Calculated properties

compound & symmetry & theory & remark & highest-frequency Γ mode without LO–TO splitting [1/cm] \\
\hline
orthorhombic PdTi$_{2}$B$_{2}$ & Cmmm, no. 65 & DFT-HSE06 & without LO-TO splitting & 838 \\